First-principles data

formula & space group & system & theory & remark & result \\
\hline
CaBiSbTiO$_6$ & R3, No. 146 & - & r²SCAN+D3(BJ)-ATM & - & average ε$_∞$ 5.434; n$_{avg}$ (long-wavelength limit, mean over directions) 2.331; Δn (n$_e$ − n$_o$) -0.143 \\
NaPS$_2$ & Cc, No. 9 & - & DFT-PBEsol & - & average ε$_∞$ 5.240; n$_{avg}$ (long-wavelength limit, mean over directions) 2.289 \\
Al$_2$YScN$_4$ & P2/m, No. 10 & - & DFT-PBEsol & doubtful & average ε$_∞$ 8.255; n$_{avg}$ (long-wavelength limit, mean over directions) 2.873 \\
ZnAg$_2$SiO$_4$ & I$\bar{4}$2m, No. 121 & - & DFT (r2SCAN) & doubtful & average ε$_∞$ 4.232; n$_{avg}$ (long-wavelength limit, mean over directions) 2.057 \\
ZnHfS3 & R-3c & - & DFT-PBEsol & - & average ε$_∞$ 9.841; n$_{avg}$ (long-wavelength limit, mean over directions) 3.137 \\
Ga$_2$CuS$_3$Br & Cm, No. 8 & - & DFT (r2SCAN) & doubtful & average ε$_∞$ 5.810; n$_{avg}$ (long-wavelength limit, mean over directions) 2.410 \\
Na$_4$K$_2$Rb$_2$Se$_3$S & I4mm, No. 107 & - & r²SCAN+D4 & - & average ε$_∞$ 3.476; n$_{avg}$ (long-wavelength limit, mean over directions) 1.865; Δn (n$_e$ − n$_o$) -0.002 \\
AgZnVS4 & I-4 & - & DFT (r2SCAN) & doubtful & average ε$_∞$ 8.858; n$_{avg}$ (long-wavelength limit, mean over directions) 2.976 \\
Ba3Lu4O9 & R32 & -2% biaxial strain in the (0001) plane & r²SCAN+D3(BJ) & - & average ε$_∞$ 4.067; n$_{avg}$ (long-wavelength limit, mean over directions) 2.017; Δn (n$_e$ − n$_o$) 0.061 \\
Zn$_2$Ge$_2$PAs$_3$ & C2, No. 5 & - & DFT (r2SCAN) & doubtful & average ε$_∞$ 12.59; n$_{avg}$ (long-wavelength limit, mean over directions) 3.548 \\
GaInNa$_2$H$_4$ & Amm2, No. 38 & +2.4% [001] uniaxial strain & SOGGA11 & doubtful: the k-mesh, or the interpolation on it, may be too coarse & average ε$_∞$ 7.563 \\
AgBSeS & Cc, No. 9 & - & DFT-PBEsol & - & average ε$_∞$ 6.914; n$_{avg}$ (long-wavelength limit, mean over directions) 2.629 \\
BaTeWO$_6$ & P3, No. 143 & - & DFT (LDA) & - & average ε$_∞$ 4.327; n$_{avg}$ (long-wavelength limit, mean over directions) 2.080; Δn (n$_e$ − n$_o$) -0.434 \\
ordered AgTe$_{0.25}$S$_{1.75}$ & P1, No. 1 & - & DFT (r2SCAN) & - & average ε$_∞$ 7.263; n$_{avg}$ (long-wavelength limit, mean over directions) 2.695 \\
Zn$_2$Cd$_3$MgSe$_6$ & P1, No. 1 & - & DFT (r2SCAN) & - & average ε$_∞$ 6.024; n$_{avg}$ (long-wavelength limit, mean over directions) 2.454 \\
PbCaAgLiBr$_6$ & R3, No. 146 & - & AM05 & - & average ε$_∞$ 4.166; n$_{avg}$ (long-wavelength limit, mean over directions) 2.041; Δn (n$_e$ − n$_o$) -0.013 \\